Computed values

CeB4 (P4/mbm) / MS2 / enthalpy of formation: -0.6 eV atom⁻¹
LaVI5O16 (P21/c) / MS2 / enthalpy of formation: -1.1 eV atom⁻¹
orpiment (As2S3) / hybrid DFT (HSE06) / enthalpy of formation: -0.1 eV atom⁻¹; vs expt.: formation enthalpy = -85.8 kJ/mol, or -0.178 eV/atom (α, orpiment, 298.15 K)
Cs2Ag2TiS4 (P4_2/mcm) / vdW-DF2 / enthalpy of formation: -1.2 eV atom⁻¹
rock-salt LaN (Fm-3m) / HSEsol / enthalpy of formation: -1.4 eV atom⁻¹; vs expt.: formation enthalpy = -299.4 kJ/mol, or -1.552 eV/atom (298 K)
PbHfO3 (Pbam) / optB88-vdW / enthalpy of formation: -2.8 eV atom⁻¹
Pb5S2I6 (C2/m) / revTPSS / enthalpy of formation: -0.6 eV atom⁻¹
scheelite-type BaMoO4 / B3LYP / enthalpy of formation: -2.8 eV atom⁻¹; vs expt.: formation enthalpy = -1548 kJ/mol, or -2.674 eV/atom